Computed values

Task: estimate the r2SCAN+rVV10 result for bulk brookite (Pbca) TiO2 (remark: not checked against measurements).
Answer: volume per cation 31.94 Å³

Q: What does r2SCAN+rVV10 give for bulk non-polar orthorhombic (Pbcn) Hf0.5Zr0.5O2 (remark: not checked against measurements)?
A: The volume per cation is 36.70 Å³ and the relative energy with the bulk monoclinic (P21/c) phase set to zero is 131.8 meV per cation.